DFT results

Zr8O2N3 (#12) by DFT-r2SCAN -> magnetic moment per atom 0.00 μB per atom
Bi2Ni2O7 (#227) by DFT-r2SCAN -> formation energy from the elements -0.96 eV/atom
Rb2TeO2F4 (I4/mmm) by DFT-HSE06 -> calculated direct band gap 5.31 eV, calculated E_g (with SOC) 5.31 eV
spinel ZnIn2O4(1 0 0) surface by DFT-r2SCAN (remark: may be polar) -> specific surface energy 1.53 J/m²